[PET-OMat-S+D3(BJ) (machine-learned potential)] monoclinic MgAlSbTe (space group Cm, no. 8): bulk modulus K = 44 GPa
[PBEsol] rhombohedral CdSnCl6 (space group R-3, no. 148): bulk modulus K = 27 GPa
[EAM (force field)] monoclinic Fe2Pd8Al (space group C2/m, no. 12): bulk modulus K = 175 GPa
[PBEsol] Ta3Cu2 (space group I4/mmm): bulk modulus K = 198 GPa
[PET-OMat-S (machine-learned potential)] rhombohedral VMoF6 (space group R-3, no. 148): bulk modulus K = 14 GPa
[PBEsol] tetragonal CaIr2Zn4 (space group I4/mmm, no. 139): bulk modulus K = 144 GPa
[PBEsol] tetragonal HfZrCN (space group I-4m2, no. 119): bulk modulus K = 261 GPa
[PET-OMat-S (machine-learned potential)] tetragonal Ru2Co8In5Ga (space group I4/mmm, no. 139): bulk modulus K = 139 GPa
[PET-OMat-S (machine-learned potential)] La3Cu4AlIn3 (space group R3m): bulk modulus K = 67 GPa
[PBEsol] monoclinic Li3PTe2Se2 (space group Pc, no. 7): bulk modulus K = 23 GPa
[PET-OMAD-S (machine-learned potential)] tetragonal Zr2Pt2GaSb (space group I-42d, no. 122): bulk modulus K = 143 GPa
[r2SCAN] hexagonal SrRh3Zn2 (space group P6/mmm, no. 191): bulk modulus K = 127 GPa
[PET-MAD-S 1.6 (machine-learned potential)] tetragonal NaPoSe2 (space group I41/amd, no. 141): bulk modulus K = 41 GPa
[PBEsol] wurtzite CdSe (space group P63mc): bulk modulus K = 52 GPa [experiment: bulk modulus 53 GPa]
[MACE-MPA-0 (machine-learned potential)] orthorhombic Zr2TiPt2NiGe3 (space group Imm2, no. 44): bulk modulus K = 155 GPa
[HSE06] RhBiS2 (space group R-3m): bulk modulus K = 96 GPa
[PBEsol] hexagonal Zr6TeSe5 (space group P-62m, no. 189): bulk modulus K = 125 GPa
[EAM (force field)] orthorhombic Fe9Mo3Co2 (space group Amm2, no. 38): bulk modulus K = 199 GPa
[r2SCAN] ScIn3Si4O14 (space group R-3m): bulk modulus K = 262 GPa
[MACE-MPA-0 (machine-learned potential)] FeTa2O6 (space group C2/m): bulk modulus K = 104 GPa
[PBEsol] monoclinic Mn4Co8Al2SnSi (space group C2/m, no. 12): bulk modulus K = 216 GPa
[PBEsol] rhombohedral BeZn4S5 (space group R3m, no. 160): bulk modulus K = 82 GPa
[r2SCAN] orthorhombic Ti5Co6Zn (space group Immm, no. 71): bulk modulus K = 164 GPa
[SevenNet-l3i5+D3(BJ) (machine-learned potential)] orthorhombic MgSi2O5 (space group Cmcm, no. 63): bulk modulus K = 145 GPa